Simulation summary

ordered AlP₀.₅As₀.₅ (P3m1, trigonal), neutral arsenic vacancy defect (Vac_As) (site 2 of 3), relative to the pure elements, supercell of 48 atoms by PBEsol → formation energy 3.68 eV
CdZn₂S₂Se (P3m1, trigonal) by PBE+D3(BJ) (remark: doubtful: it includes the strain energy of another functional's geometry) → ΔEf -0.71 eV/atom
β-cristobalite SiO2 (I-42d), (110) surface, 7.1 Å film by r2SCAN → EA 4.34 eV [experiment: SiO2 (amorphous): electron affinity 0.9 eV (298 K)]
niobium vanadium oxide (NbVO₅) (Cm, monoclinic), (010) slab, 7.4 Å thick by HSE06 → IP 8.01 eV